Simulation summary

| formula | symmetry | system | functional | remark | result |
|---|---|---|---|---|---|
| 2H-CuAlO2 | P63/mmc | - | TPSS | doubtful: it includes the strain energy of another functional's geometry | relative total energy (R3m phase taken as zero) -456.9 meV per atom |
| CoGd2MnPb2 | P-4m2 | - | MACE-MPA-0 (machine-learned potential) | - | lowest zone-centre optic mode frequency (negative when imaginary) 21.51 cm⁻¹ |
| ZrPt2NiGe4 | Pm | -2% uniaxial strain along [010] | PBEsol | - | a 5.841 angstrom; cell parameter along the b axis 3.688 angstrom; unit-cell parameter c 6.084 angstrom; mass per unit volume 10.53 g/cm3; average nearest-neighbor distance ⟨dNN⟩ 2.473 angstrom; shortest center-to-vertex distance in the Pt coordination polyhedron 2.508 angstrom |
| Ag2AuBi2 | Cmce | at 0.5 GPa | PET-OMAD-S (machine-learned potential) | - | volume per atom 22.3 Å^3/atom |